{"compound": "SnV3N", "space_group": "#63", "system": "119Sn Mössbauer effect", "method": "DFT (r2SCAN)", "isomer shift against CaSnO3 or SnO2 (Sn) [mm/s]": 1.68, "quadrupole splitting (Sn) [mm/s]": -1.59, "field gradient Vzz (Sn) [×10²¹ V/m²]": 19.0, "field gradient's asymmetry (Sn)": 0.22}
{"compound": "SnGaPd", "space_group": "#62", "system": "119Sn Mössbauer effect", "method": "DFT (r2SCAN)", "isomer shift against CaSnO3 or SnO2 (Sn) [mm/s]": 2.03, "quadrupole splitting (Sn) [mm/s]": 0.69, "field gradient Vzz (Sn) [×10²¹ V/m²]": -8.28, "field gradient's asymmetry (Sn)": 0.24}